[rev-vdW-DF2] hydroxylated α-cristobalite SiO2(101) (single silanols, 4.9 OH/nm²), band of the antisymmetric Si-C stretch of CH3 bonded to Si (mixed with the rock of CH3 bonded to Si; one mode per cell) at the reacting site after the step O-H* + SiMe3(NMe2) → O-SiMe3* + HNMe2, 1.6 nm² cell (remark: the product may have lower forms): mean internuclear distance r of the bonds taking part in the stretch = 1.872 Å